Simulation summary

r2SCAN+U predicts that Co2VO3(PO4) [Cm] has a modulus of elasticity in shear of 45.4 GPa, a Young modulus of 122 GPa, a Poisson coefficient of 0.34, a ρ of 4.14 g/cm³, a bulk modulus (K) of 125 GPa and an AU of 0.49.
r²SCAN predicts that BaAu6Sb2 [P4/mmm, #123] has a modulus of elasticity in shear of 8.0 GPa, a Young modulus of 23.0 GPa, a Poisson coefficient of 0.44, a ρ of 12.3 g/cm³, a bulk modulus (K) of 65.4 GPa and an AU of 7.4.
r2SCAN+U+rVV10 predicts that vanadium(IV) oxybromide (VOBr2) [Immm, #71] has a modulus of elasticity in shear of 31.7 GPa, a Young modulus of 77.3 GPa, a Poisson coefficient of 0.22, a ρ of 4.51 g/cm³, a bulk modulus (K) of 27.2 GPa and an AU of 7.7.
r²SCAN predicts that MnCu5 [C2/m, #12] has a modulus of elasticity in shear of 56.0 GPa, a Young modulus of 149 GPa, a Poisson coefficient of 0.33, a ρ of 8.61 g/cm³, a bulk modulus (K) of 145 GPa and an AU of 2.1.
r2SCAN+rVV10 predicts that CdC12N2H10Br2 [P-1, #2] has a modulus of elasticity in shear of 9.2 GPa, a Young modulus of 24.1 GPa, a Poisson coefficient of 0.31, a ρ of 2.47 g/cm³, a bulk modulus (K) of 15.9 GPa and an AU of 9.0.
r2SCAN+rVV10 predicts that diindium selenide (In2Se) [P-3m1, #164] has a modulus of elasticity in shear of 18.2 GPa, a Young modulus of 46.6 GPa, a Poisson coefficient of 0.28, a ρ of 6.41 g/cm³, a bulk modulus (K) of 35.1 GPa and an AU of 3.5. As measured, In2Se (phase not stated) has a density of 6.17 g/cm³.
r²SCAN predicts that CaMnIrSi2 [I-4m2] has a modulus of elasticity in shear of 81.2 GPa, a Young modulus of 200 GPa, a Poisson coefficient of 0.23, a ρ of 6.90 g/cm³, a bulk modulus (K) of 124 GPa and an AU of 0.07.
r2SCAN+rVV10 predicts that Co(C10H8N2)(C2O4) [C2, #5] has a modulus of elasticity in shear of 9.2 GPa, a Young modulus of 24.6 GPa, a Poisson coefficient of 0.34, a ρ of 1.54 g/cm³, a bulk modulus (K) of 19.9 GPa and an AU of 21.
r²SCAN gives Zr2Be17 [R-3m] a modulus of elasticity in shear of 152 GPa, a Young modulus of 328 GPa, a Poisson coefficient of 0.08, a ρ of 3.12 g/cm³, a bulk modulus (K) of 131 GPa and an AU of 0.02. Measurements on it find a Young's modulus of 310 GPa (266 K) and a density of 3.15 g/cm³ (powder, pycnometry).
r2SCAN+U gives CaYMn2O6 [Pmn21] a modulus of elasticity in shear of 78.2 GPa, a Young modulus of 206 GPa, a Poisson coefficient of 0.32, a ρ of 5.15 g/cm³, a bulk modulus (K) of 187 GPa and an AU of 0.41.
r²SCAN predicts that Ca2Au3Zn4In [P-4m2, #115] has a modulus of elasticity in shear of 15.0 GPa, a Young modulus of 42.3 GPa, a Poisson coefficient of 0.41, a ρ of 8.54 g/cm³, a bulk modulus (K) of 73.8 GPa and an AU of 2.2.
r2SCAN+rVV10 predicts that CsEuSiS4 [P212121] has a modulus of elasticity in shear of 13.2 GPa, a Young modulus of 33.5 GPa, a Poisson coefficient of 0.27, a ρ of 3.82 g/cm³, a bulk modulus (K) of 23.8 GPa and an AU of 0.71. Measurements on CsEuSiS4 (orthorhombic) find a density of 3.856 g/cm³ (X-ray density).